When the gas-phase reaction AsH2(NH2) → AsH + NH3 is calculated with CCSD(T)//PBE0-D3(BJ) (remark: not checked against measurements), the reaction enthalpy at 298 K is 105.9 kJ/mol. We ran CCSD(T)//ωB97X-D3(BJ) on the gas-phase ligand exchange TaF5 + TiCl4 → TaClF4 + TiCl3F (remark: not checked against measurements) and found that its reaction enthalpy at 298 K is 15.7 kJ/mol. We ran ωB97M(2)//PBE0-D3(BJ) on the gas-phase reaction Sc(OEt)3 → Sc(OH)(OEt)2 + C2H4 (remark: not checked against measurements) and found that its reaction enthalpy at 298 K is 61.5 kJ/mol. We ran CCSD(T)//PBE0-D3(BJ) on the gas-phase reaction Si(NEtMe)(OMe)3 → SiH(OMe)3 + MeN=CHMe (remark: not checked against measurements) and found that its reaction enthalpy at 298 K is 147.1 kJ/mol. We ran PW6B95-D3(BJ)//ωB97X-D3(BJ) on the gas-phase reaction Si(OCH3)3(CH2CH2CH3) + Si(O)(OSiH3)3 → Si(OCH3)3(CHCH2CH3) + Si(OH)(OSiH3)3 (second reactant: a molecular model of a non-bridging oxygen, which is an Si-O radical; surface modeled: silica) (remark: not checked against measurements) and found that its reaction enthalpy at 298 K is -98.0 kJ/mol. When the gas-phase reaction SiH3(NHEt) → SiH2 + EtNH2 is calculated with ωB97M(2)//PBE0-D3(BJ) (remark: not checked against measurements), the reaction enthalpy at 298 K is 275.5 kJ/mol. When the gas-phase protolysis Pt(CH3)2(cod) + HI → Pt(CH3)(cod)I + CH4 (cod: 1,5-cyclooctadiene) is calculated with PW6B95-D3(BJ)//ωB97X-D3(BJ) (remark: the same calculation in ωB97M-V missed its lab check on transition metals' reaction enthalpies), the reaction enthalpy at 298 K is -162.1 kJ/mol. We ran PBE0-D3(BJ) on the gas-phase reaction AlH(CH3)2 → AlH(CH2) + CH4 (remark: not checked against measurements) and found that its reaction enthalpy at 298 K is 266.6 kJ/mol and its reaction entropy at 298 K and 1 bar is 121 J/(mol K). When the gas-phase reaction Al(C2H5)2I → Al(C2H5)2 + I is calculated with optB88-vdW//PBE0-D3(BJ) (remark: not checked against measurements), the reaction enthalpy at 298 K is 344.8 kJ/mol. We ran PW6B95-D3(BJ)//ωB97X-D3(BJ) on the vapor-phase conversion of AlF3 and BH3 into AlHF2 and BH2F by exchange of ligands (remark: not checked against measurements) and found that its reaction enthalpy at 298 K is 10.0 kJ/mol. When the gas-phase reaction W(C6H6)2 → W(cyclo[CCHCHCHCHCH])(C6H6) + H is calculated with ωB97M(2)//PBE0-D3(BJ) (remark: not checked against measurements), the reaction enthalpy at 298 K is 412.4 kJ/mol. When the gas-phase reaction CH3N(CH3)CH2CHNCH3 → CH3NCHCH2 + N(CH3)2 is calculated with PBE0-D3(BJ) (remark: not checked against measurements), the reaction enthalpy at 298 K is 261.2 kJ/mol and the reaction entropy at 298 K and 1 bar is 193 J/(mol K).